formula	space group	case	theory	remark	result
Mg3ZnO4	Cmmm	-2.4% uniaxial strain along [010], other dimensions held	GGA-PBE	without LO-TO splitting	highest optical phonon frequency at Γ 568 cm-1
Ru-Co-In-Al compound Ru₂Co₄InAl	R-3m	at the lattice parameters of Fe₂Co₄InAl	GGA-PBE	-	magnetic moment per atom 1.0 Bohr magnetons per atom
Na2CdF2Cl2	P4/mmm	-	DFT-LDA	-	volume per atom 22 Å³ per atom
Bi1 Ge1 Sb1 Te4	-	freestanding sheet	DFT-LDA	doubtful	valence band maximum below the vacuum level 5.5 eV
CdRhGe₃ (cadmium rhodium germanide)	I4mm	-	PET-OMat-S (machine-learned potential)	-	volume per atom 19 Å³ per atom
Al4 S2 Se1 Te1	P3m1	-	PBE+D3(BJ)	-	bulk modulus B 31 GPa
Al4 As3 P1	Cm	-	LAK	-	theoretical minimum vertical band gap 2.454 eV
Co2Ni5	Immm	-	WC	-	theoretical band gap 0.0 eV